Calculated properties

Q: What does r²SCAN give for rhombohedral Ge3C(11-20) surface in R-3m, No. 166 (9.1 Å thick film)?
A: The surface energy is 0.72 J/m^2.

Task: estimate the r²SCAN result for trigonal BaYZn2Ge2(11-20) surface in P-3m1, No. 164 (4.2 Å thick film).
Answer: surface energy 1.00 J/m^2

Q: What does SevenNet-l3i5 (machine-learned potential) give for tetragonal LaBi3(100) surface in I4/mmm, No. 139 (7.1 Å thick film)?
A: The surface energy is 0.57 J/m^2.

Q: What does PET-MAD-S 1.6 (machine-learned potential) give for the (001) surface of RbInPo in Cmcm (13.8 Å film)?
A: The surface energy is 0.37 J/m^2.

Q: What does r²SCAN give for the (100) surface of ScIn3AlN5 in Imm2 (6.9 Å film)?
A: The surface energy is 1.53 J/m^2.

Task: estimate the GGA-PBEsol result for tetragonal Ag4Al(110) surface in I4/m, No. 87 (13.5 Å thick film).
Answer: surface energy 1.30 J/m^2

Q: What does GGA-PBEsol give for tetragonal Ti2VGe2(101) surface in P4/mbm, No. 127 (6.2 Å thick film)?
A: The surface energy is 2.31 J/m^2.

Task: estimate the GGA-PBEsol result for monoclinic V3WCr(001) surface in C2/m, No. 12 (5.8 Å thick film).
Answer: surface energy 3.32 J/m^2

Q: What does HSE give for L12 FePd3(311) surface in Pm-3m, No. 221 (5.8 Å thick film) (remark: doubtful: it includes the strain energy of another functional's geometry)?
A: The surface energy is 1.63 J/m^2.

Task: estimate the HSE result for tetragonal Hf4VC5(110) surface in I4/mmm, No. 139 (9.1 Å thick film) (remark: doubtful: it includes the strain energy of another functional's geometry).
Answer: surface energy 1.51 J/m^2

Task: estimate the r2SCAN+SOC result for tetragonal Ta2AlO6(001) surface in P42/mnm, No. 136 (8.9 Å thick film) (remark: doubtful: it includes the strain energy of another functional's geometry).
Answer: surface energy 2.29 J/m^2

Q: What does MACE-MPA-0 (machine-learned potential) give for tetragonal Ni5Cu4(001) surface in I4/mmm, No. 139 (5.2 Å thick film)?
A: The surface energy is 1.94 J/m^2.

Q: What does GGA-PBEsol give for monoclinic In2Ga3P2Sb3(010) surface in Cm, No. 8 (8.5 Å thick film)?
A: The surface energy is 0.52 J/m^2.

Q: What does HSE give for hexagonal ScPtNiGa(11-20) surface in P63mc, No. 186 (10.4 Å thick film) (remark: doubtful: it includes the strain energy of another functional's geometry)?
A: The surface energy is 1.60 J/m^2.

Task: estimate the PET-OMat-S (machine-learned potential) result for the (110) surface of MgRhSb in F-43m (10.9 Å film).
Answer: surface energy 0.88 J/m^2

Q: What does HSE03 give for tetragonal Ta2WC3(001) surface in I4/mmm, No. 139 (13.2 Å thick film) (remark: doubtful: it includes the strain energy of another functional's geometry)?
A: The surface energy is 1.37 J/m^2.

Task: estimate the r2SCAN+SOC result for orthorhombic W7Ag(100) surface in Cmmm, No. 65 (7.9 Å thick film) (remark: doubtful: it includes the strain energy of another functional's geometry).
Answer: surface energy 3.56 J/m^2

Task: estimate the DFT-LDA result for hexagonal In2AlAs3(10-10) surface in P63mc, No. 186 (10.9 Å thick film) (remark: doubtful: it includes the strain energy of another functional's geometry).
Answer: surface energy 0.60 J/m^2

Q: What does SCAN+rVV10 give for rhombohedral Sc2PAs(11-20) surface in R-3m, No. 166 (3.8 Å thick film) (remark: doubtful: it includes the strain energy of another functional's geometry)?
A: The surface energy is 1.40 J/m^2.

Task: estimate the vdW-DF-cx result for tetragonal PdAu4Ag3(100) surface in I4/mmm, No. 139 (8.1 Å thick film) (remark: doubtful: it includes the strain energy of another functional's geometry).
Answer: surface energy 1.50 J/m^2

Q: What does WC give for orthorhombic TiVO4(110) surface in Pmma, No. 51 (4.0 Å thick film) (remark: doubtful: it includes the strain energy of another functional's geometry)?
A: The surface energy is 1.54 J/m^2.

Q: What does GGA-PBEsol give for CsCl-type ScCo(110) surface (6.5 Å thick film) (remark: doubtful)?
A: The surface energy is 2.00 J/m^2.

Task: estimate the DFT-LDA result for the (111) surface of Sc3Sn in Pm-3m (10.3 Å film) (remark: doubtful: it includes the strain energy of another functional's geometry).
Answer: surface energy 1.31 J/m^2

Q: What does PBEsol+U give for trigonal UBi2O6(11-20) surface in P-3m1, No. 164 (3.9 Å thick film)?
A: The surface energy is 0.28 J/m^2.